Simulation summary

WSn3S4Se4 in R3m, no. 160, neutral vacancy on the S sublattice (next to 3 Sn), cell size N_atoms = 48
functional: r²SCAN
density of states within about 0.4 eV of the Fermi level: 0.244 states/eV per atom

Y2InAlN4 in Pm, neutral O interstitial, 32-atom cell, from the pure elements
functional: LDA
remark: doubtful: it includes the strain energy of another functional's geometry
formation energy: -2.6 eV

Sr2AuCu3Sn4 in P-4m2, no. 115
functional: GGA-PBEsol
density of states within about 0.4 eV of the Fermi level: 0.417 states/eV per atom

Ti3MoCu2 in P4/mmm, no. 123
functional: GGA-PBEsol
volume: 14 Å³ per atom

NiAs-type IrSb(11-20) surface, 12.0 Å thick film
functional: optB86b-vdW
remark: doubtful: it includes the strain energy of another functional's geometry
surface energy: 1.3 J/m²

ZrAuGaSn in Pmmm, no. 47, Al atom occupying a Ga lattice site, sublattice concentration 1/8
functional: GGA-PBEsol
density of states within about 0.4 eV of the Fermi level: 0.426 states/eV per atom

europium(II) molybdate (EuMoO4) in I4_1/a, no. 88, (001) surface plane, 8.6 Å thick film
functional: r²SCAN
ionization energy: 3.8 eV

Pt4S5Te3 in Pm, neutral Pt vacancy (site 1 of 4), 24-atom cell
functional: r2SCAN-L
density of states within about 0.4 eV of the Fermi level: 0.365 states/eV per atom

MgMn2SnO6 in R3, no. 146
functional: GGA-PBEsol
largest spin moment on one atom: 3.720 μB

Ca2MgRh2 in C2/m, no. 12
functional: PBEsol+DMFT
largest lasting moment of a d shell in the paramagnet: 0.048 μB
largest instantaneous moment of a d shell: 0.940 μB
mass enhancement of the quasiparticles: 1.075

MgIrP in Pnma, (100) surface, 9.5 Å film
functional: r2SCAN+SOC
remark: doubtful: it includes the strain energy of another functional's geometry
surface energy: 1.3 J/m²

RhPO5 in C2/c, no. 15, neutral vacancy on the Rh sublattice, cell size N_atoms = 28
functional: r²SCAN
density of states within about 0.4 eV of the Fermi level: 0.300 states/eV per atom
spin polarisation near the Fermi level: -63.46 %
net spin moment of the cell: 3 μB
largest spin moment on one atom: 0.878 μB

TaNO in C2/m, (001) surface, 6.4 Å film
functional: r²SCAN
surface energy: 1.2 J/m²

Y4Sn3Si5 in C2, no. 5
functional: GGA-PBEsol
density: 5.281 g/cm³
mean distance to the nearest neighbour: 2.635 Å
lattice constant a: 5.592 Å
lattice constant b: 17.19 Å
lattice constant c: 5.575 Å
β of the conventional cell: 90.89 °

Hf5Cr3Zn4N4 in Cm
functional: GGA-PBEsol
remark: doubtful: the cell and its end members may not have kept one structure
energy of mixing from Cr2ZnN and Hf2ZnN in the P63/mmc structure: 37.69 meV/atom

rock-salt SnSe in Fm-3m, Co substituting for Sn, 6.25% Co
functional: HSE
remark: doubtful
calculated widest gap near the Fermi level: 1.188 eV
calculated gap between filled and empty levels: 1.188 eV
net spin moment of the cell: 3 μB
experiment: undoped SnSe (orthorhombic, Pnma): band gap = 0.9 eV

Ca6Sn2O(111) surface in Fm-3m, no. 225, 16.9 Å thick film
functional: SevenNet-l3i5+D3(BJ) (machine-learned potential)
surface energy: 0.6 J/m²

In4GaAs4Sb(010) surface in Cm, no. 8, 6.5 Å thick film
functional: r2SCAN+D3(BJ)-ATM
calculated band gap: 0.6 eV

LaScPd6 in P4/mmm, no. 123, neutral Sc antisite on the Pd site (next to 8 Pd and 4 Sc), cell size N_atoms = 32
functional: OFR2
density of states within about 0.4 eV of the Fermi level: 0.239 states/eV per atom

Hf5C4N in I4/m, no. 87
functional: N12
density of states within about 0.2 eV of the Fermi level: 0.158 states/eV per atom

CaAuF4 in I4/mcm, no. 140, neutral vacancy on the F sublattice, cell size N_atoms = 24
functional: r²SCAN
remark: doubtful: the average over energy may be far from the value at the Fermi level itself, and can even change the other way
density of states within about 0.4 eV of the Fermi level: 0.340 states/eV per atom

GeScGaTe4 in I-4
functional: optB88-vdW
remark: doubtful: the gap is so narrow that the bands may be inverted
electron effective mass: 0.47 electron masses

WMo5N6 in R32, neutral Mo vacancy (site 3 of 3), 48-atom cell
functional: r2SCAN+SOC
density of states within about 0.4 eV of the Fermi level: 0.492 states/eV per atom

NbMnRh6 in P4/mmm, neutral Rh-on-Mn antisite, 32-atom cell, from the pure elements
functional: SOGGA
remark: doubtful: it includes the strain energy of another functional's geometry
formation energy: 0.6 eV

ScPdAg in Cmcm
functional: SevenNet-0 (machine-learned potential)
lowest optical phonon at the zone centre (negative if imaginary): 51.27 cm⁻¹

MnFe2Ni3 in C2/m, no. 12
functional: MEAM (force field)
remark: without LO-TO splitting
highest zone-center phonon: 263 cm⁻¹

BaLa2ZnS5 in I4/mcm, Hf substituting for La, 1 in 8
functional: vdW-DF2
remark: doubtful: the moment doesn't fit the electron count, so bands are partly filled on this k-mesh
calculated widest gap near the Fermi level: 1.263 eV
calculated gap between filled and empty levels: 0.000 eV

Cd5S2Te3(100) surface in Imm2, no. 44, 8.8 Å thick film
functional: HSE
surface energy: 0.2 J/m²

Hf7ZrC2N2 in C2, no. 5
functional: GGA-PBEsol
calculated band gap: 0.0 eV

hexagonal vanadium disilicide(11-20) surface, 9.8 Å thick film
functional: HSE
work function: 4.4 eV
experiment: VSi2 (P6222): work function = 3.2 eV (298 K)

Ca6NiSb2(10-10) surface in P-62m, no. 189, 14.2 Å thick film
functional: r²SCAN
work function: 2.8 eV

Ti5Sn3 in P6_3/mcm, no. 193, Pb atom occupying a Ti lattice site (8-fold site), sublattice concentration 1/20
functional: HSE12s
density of states within about 0.4 eV of the Fermi level: 0.563 states/eV per atom